crystal, space group, method, remark, formation energy [eV per atom]
EuAgSF, No. 129, BEEF-vdW, -, -2.08
In4Bi, No. 164, HSE06, -, 0.03
ordered Ga0.2Al0.8As, No. 8, PET-MAD-S 1.6 (machine-learned potential), -, -0.58
RbIrS2, R-3m, PBEsol, -, -0.75
V3Ag4, No. 191, PET-MAD-S 1.6 (machine-learned potential), -, 0.39
BaTiAs2O8, No. 12, r2SCAN, -, -2.32
BaAl4Ge2Si, P4/mmm, r2SCAN, -, -0.21
C2SbO3, No. 12, OFR2, doubtful: it includes the strain energy of another functional's geometry, -0.82
Cd3Te2Cl2, No. 199, PET-MAD-S 1.6 (machine-learned potential), -, -0.83
Cd2SiO4, I4/mmm, WC, -, -1.73
ordered CuAl0.5Ga0.5Cl4, No. 5, r²SCAN+D4+SOC, doubtful: it relaxed to a cell whose proportions differ from the given one's by over 8%, -1.28
V4ZnCuC2, No. 187, WC, -, -0.32
Pd3PtPb4, No. 6, r²SCAN+SOC, doubtful: it includes the strain energy of another functional's geometry, -0.24
SrN3F, No. 11, RPA@r²SCAN, -, -1.24
La6Sn2ON, Fm-3m, SevenNet-l3i5 (machine-learned potential), -, -1.31
BaZn2Si, R-3m, r2SCAN, -, -0.18